Calculated properties

- the reaction Hf(MeCp)(CH3)* → Hf(MeCp)* + CH3* on Si-terminated HfSi(210) (axes b < c < a): rev-vdW-DF2 (remark: this method puts whole depositions too far uphill) reaction energy (each species adsorbed separately) 0.99 eV
- adsorbate-free W(110), C atom (bonded to 3 H and N, and to W of the surface) of intact adsorbed Ta(NMe2)5, 0.88 nm⁻² coverage: RPBE ΔSCF on r2SCAN+rVV10 geometries (remark: its lab check passed, but had no case like this; partly dissociated, with a bond stretched by over 18%; at best metastable, as a reacted form is lower) core-level C 1s binding energy (from the Fermi level, calibrated to one measured line) 285.27 eV
- amorphous HfO2 with 6.7 F per nm², F atom (bonded to Cl; F-Cl 1.65 Å) of intact adsorbed ClF3, coverage 0.84 per nm²: r2SCAN on r2SCAN+rVV10 geometries (remark: one small patch, and a learned potential made the glass; the surface is metastable, as it has a lower form; partly dissociated, with a bond stretched by over 18%; at best metastable, as a reacted form is lower) Bader charge of F (ground state) -0.41 e
- MoO₂Br₂ adsorbed on Mo(321) with an O precoverage of 10.8 nm⁻², supercell area of 1.11 nm²: RPBE//rev-vdW-DF2 (remark: the same calculation in rev-vdW-DF2 missed its lab check on clean surfaces; the layer rearranges into a higher form than its reference, and a lower one may exist) adsorption energy (negative if bound) -1.06 eV
- SiH₂Cl on IrSi(011) (axes b < a < c), Si termination, precovered with 7.6 Si per nm², supercell area of 1.57 nm²: rev-vdW-DF2 shortest bond from adsorbate Si to surface Si 2.35 Å, Si-H bond length within the adsorbate 1.49 Å, Si-Cl bond length within the adsorbate 2.10 Å
- 4H-SiC(0001) with all other sites capped by H, reaction Si2H6(g) → SiH3* + SiH3* (dissociative adsorption) at two neighbouring top atoms (bare Si and bare Si), 0.98 nm² supercell: HSE06-D3(BJ)//r2SCAN+rVV10 (remark: not checked against measurements; its electronic state is in doubt) reaction energy (from the separated reactants to the product) -3.32 eV
- ligand redistribution Mo(CH₂CHCH₂)₄(g) + BH₃(g) → MoH(CH₂CHCH₂)₃(g) + BH₂CH₂CHCH₂(g): transition-state theory with Eckart tunneling on ωB97M-V//ωB97X-D3(BJ) (remark: not checked against measurements; the pair may be trapped as a complex) log10 of the rate constant in cm³ molecule⁻¹ s⁻¹ (100 °C, high-pressure limit) -20.1, log10 of the rate constant in cm³ molecule⁻¹ s⁻¹ (200 °C, high-pressure limit) -18.6, log10 of the rate constant in cm³ molecule⁻¹ s⁻¹ (300 °C, high-pressure limit) -17.6, log10 of the rate constant in cm³ molecule⁻¹ s⁻¹ (400 °C, high-pressure limit) -16.9
- amorphous In-Zn oxide (In:Zn = 2:1), In atom (bonded to 6 O and 1 H; to 6 O without the defect; 2.01 Å from the defect) at interstitial H (charge -1; as H on metal; nearest metals Zn at 1.9 Å, In at 2.0 Å, Zn at 2.1 Å, Zn at 2.8 Å and In at 3.3 Å): HSE06 on r2SCAN geometries (remark: such values missed their lab check, which had only other elements; a learned potential made the glass; usually not the lowest form at this charge; the sign means little, as η is near 1) quadrupole coupling C_Q of ¹¹⁵In -112 MHz
- amorphous Ga-Zn oxide (Ga:Zn = 1:2), O atom (neighbours Ga at 1.83 Å (which has 4 O), Zn at 1.88 Å (4 O), Zn at 1.92 Å (4 O); 3.75 Å from the defect) at an O vacancy (charge +2; the missing O was bonded to 1 Ga and 2 Zn; nearest metals Zn at 2.4 Å, Ga at 2.4 Å, Zn at 3.0 Å, Zn at 3.2 Å and Zn at 3.5 Å): r2SCAN with a full core hole (remark: such values missed their lab check; a learned potential made the glass) shift of the onset of the O K-edge absorption (relative to the same atom without the defect) -0.49 eV, shift of the centroid of the O K-edge absorption (relative to the same atom without the defect) 0.16 eV
- amorphous In-Zn-O with In:Zn = 1:5, O atom (of a hydroxyl; neighbours Zn at 1.97 Å (which has 4 O), Zn at 2.01 Å (4 O), Zn at 2.02 Å (4 O); H at 1.032 Å; 1.03 Å from the defect) at interstitial H (charge +1; as a hydroxyl; nearest metals Zn at 2.3 Å, Zn at 2.3 Å, Zn at 2.6 Å, Zn at 2.6 Å and Zn at 2.7 Å), convolved with a 1 eV broadening function, energies calibrated on the observed peak of ZnO: r2SCAN with a full core hole (remark: such values missed their lab check; a learned potential made the glass) onset of the O K-edge absorption (where the cross-section reaches 0.25 Mb) 533.71 eV, centroid of the O K-edge absorption (over 528 to 548 eV) 539.85 eV, peak energy of the O K-edge absorption (1st of 3 peaks) 536.4 eV, peak energy of the O K-edge absorption (2nd of 3 peaks) 538.7 eV, peak energy of the O K-edge absorption (3rd of 3 peaks) 541.0 eV
- amorphous In-Ga oxide (In:Ga = 1:2), O atom (bonded to 1 In and 3 Ga; 3.44 Å from the defect) at an O vacancy (charge 0; the missing O was bonded to 1 In and 2 Ga; nearest metals Ga at 1.6 Å, In at 1.7 Å, Ga at 1.9 Å, Ga at 3.0 Å and Ga at 3.4 Å): HSE06 on r2SCAN geometries (remark: such values missed their lab check; a learned potential made the glass) quadrupole coupling C_Q of ¹⁷O 2.17 MHz
- C dangling bond (backed by three Si, a C adatom over a second-layer C) with added OH near the interface of SiO2 on the polar faces of 4H-SiC, 0.4 Å into the a-SiO₂ from interface 1, (0001) Si face of 4H-SiC in contact with SiO₂: HSE06 (remark: one site in one model; the site was built around H, so may be tight; a lower structure may be missing; the defect moves or rebonds away from this site; its depth differs with its charge; not checked against measurements) binding energy (positive if bound) relative to a free OH radical (charge +1 before and after) 2.31 eV, binding energy (positive if bound) relative to a free OH radical (Fermi level at the VBM of 4H-SiC) 3.25 eV
- reaction Al(CH3CH(CH2)CH3)2(Me-amd)* → Al(CH3CH(CH2)CH3)(Me-amd)* + CH3CH(CH2)CH3* on Al/Cu-terminated η2-CuAl(001) (axes b < c < a), Me-amd: N,N'-dimethylacetamidinate: harmonic transition-state theory on RPBE//rev-vdW-DF2 (remark: the reactant is unbound in this method, so this means little) log10 of the forward rate constant in s⁻¹ (200 °C) 9.6, log10 of the forward rate constant in s⁻¹ (300 °C) 10.4, log10 of the forward rate constant in s⁻¹ (400 °C) 11.0
- (0001)-cut slab of B4 (wurtzite, P63mc) ZnO with 7 cationic layers and vacuum on both sides, 2×2 surface cell, positive face with 2 OH⁻ added, negative face with 2 H⁺ added, 1 Mg replacing Zn per 36 Å² cell, located in the positive face's outermost cation layer: r2SCAN on r2SCAN+rVV10 geometries (remark: not checked against measurements; sensitive to the arrangement of H) change on doping in the vacuum-level step (polarization's positive face minus polarization's negative face) -0.11 eV
- ZnF₂(110) surface, ligand transfer F* + GeCl4 → Cl* + GeFCl3, which hands Cl to a top Zn atom (originally bonded to 5 F), 1.65 nm² supercell: rev-vdW-DF2//r2SCAN+rVV10 (remark: r2SCAN+rVV10 missed its lab check on barriers) activation barrier (from the adsorbed state) 0.53 eV, transition-state energy (relative to the separated reactants) -0.11 eV, reverse barrier (from the adsorbed products) 0.21 eV
- N-on-O substitutional defect near the amorphous HfO₂/amorphous SiO₂ heterointerface, z = 0.7 Å into a-HfO₂ (z = 0 at interface 1), bonding neighbors: 1 Hf, 1 Si: r2SCAN (remark: one site in one model; the glass itself may hold the carrier; not converged with the cell's size; the same calculation in HSE06 missed its lab check) transition level above valence band of amorphous HfO2 (+2/+1) 0.20 eV
- bare (001) surface of C54-TiSi₂, N atom (bonded to 2 C and Hf, and to Ti of the surface; one of 2 alike) of intact adsorbed HfCp(NMe2)3, 0.64 nm⁻² coverage: PBEsol ΔSCF on r2SCAN+rVV10 geometries (remark: not checked against measurements; the thin slab distorts; the surface is metastable, as it has a lower form; partly dissociated, with a bond stretched by over 18%; at best metastable, as a reacted form is lower) core-level N 1s binding-energy shift (relative to N bonded to 2 C and Hf in gaseous HfCp(NMe2)3, a mean over 3 such atoms, after adding the adsorbate-free surface's work function) -0.52 eV
- Si₂N₂O-on-silicon system with (001) substrate orientation, O atom (bonded to 2 Si at 1.65 to 1.66 Å with an angle of 131°; 0.7 Å from the defect's centre; 3.3 Å into the amorphous Si2N2O from the interface) at an N vacancy (charge 0; spin moment 1 μB; 2.7 Å into the amorphous Si2N2O from the interface) in a stack: PBEsol ΔSCF on HSE06 geometries (remark: atoms' shifts narrowly missed their lab check; one small model of the interface; atoms move off their sites) initial-state part of the O 1s shift (relative to the same atom without the defect) 0.28 eV, final-state (screening) part of the O 1s shift (relative to the same atom without the defect) -0.15 eV
- wurtzite AlN [P63mc], Hf on Al's site next to Li on Al's site, charge -1, atom: Hf with 5 N at 1.96 to 2.76 Å, part of the defect: r2SCAN ΔSCF (remark: such values missed their lab check, which had only other elements; the frozen core may make Hf's shifts 10 to 20% too large) core-level Hf 4f binding-energy shift (relative to Hf on Al's site at charge +1) -1.25 eV, initial-state part of the Hf 4f shift (relative to Hf on Al's site at charge +1) -1.23 eV, final-state (screening) part of the Hf 4f shift (relative to Hf on Al's site at charge +1) -0.02 eV
- H loss from adsorbed Ni(CH₂CHCH₂)₂ to give Ni(CH₂CHCH₂)(CH₂CHCH)* and H* on the Ni/Si termination of NiSi(111) after preadsorption of 5.2 I atoms nm⁻², supercell area of 1.16 nm²: rev-vdW-DF2 (remark: the layer rearranges into a higher form than its reference, and a lower one may exist) C-H distance in the transition state (breaking bond) 1.53 Å, magnitude of the transition state's imaginary frequency (rigid slab) 900 cm-1, net Bader charge on the adsorbate in the transition state -1.54 e, zero-point correction to the forward barrier -0.22 eV
- O interstitial near the amorphous HfO₂/amorphous Al₂O₃ interface, 0.3 Å into the amorphous Al2O3 from interface 2, bonded to 2 Al + 1 Hf at charge 0, bonded to 2 Al + 1 Hf at charge -2, Fermi level at the VBM of amorphous HfO2, against O2 molecules: HSE06 (remark: one site in one model; includes a wider rearrangement of the stack; the defect moves or rebonds away from this site; not converged with the cell's size; not checked against measurements) formation energy (charge -2) 4.29 eV
- single Ge atom adsorbed on Pt(100): RPBE (remark: the same calculation in r2SCAN+rVV10 missed its lab check on barriers) hopping diffusion barrier in the easiest direction 0.884 eV
- O vacancy near the interface of SiO₂ on the polar faces of GaN, 1.1 Å into the amorphous SiO2 from interface 2, the N face, (000-1), of GaN against SiO2, total charge 0, reaction: Si-Si + H2O → Si-OH + H-Si: HISS + transition-state theory with a kT/h prefactor (remark: one path at one site in one model; the bonds that change differ from those named; not checked against measurements) log10 of the zero-point-corrected forward rate per second (at 125 °C) -13.9, log10 of the zero-point-corrected forward rate per second (at 400 °C) -2.7, log10 of the zero-point-corrected reverse rate per second (at 125 °C) -11.2, log10 of the zero-point-corrected reverse rate per second (at 400 °C) -1.1
- an extra Pb atom in hydrogenated amorphous silicon nitride (SiN:H) with 20% H, Fermi level at mid-gap: HSE06 on r2SCAN geometries (remark: not checked against measurements; the glass is a bond-switching model; no lower charge was tried; the guest binds to a flaw of the glass in some cells) most stable charge state 0.00 e